{"compound": "a-InGaZnO₄ at a low density of 5.24 g/cm³", "system": "O atom (bonded to 1 In, 1 Ga and 1 Zn at 1.83 to 2.05 Å), melt-quench model no. 8, without defects", "method": "HSE06 on r2SCAN geometries", "remark": "such values missed their lab check; a learned potential made the glass", "C_Q(¹⁷O) [MHz]": 4.87}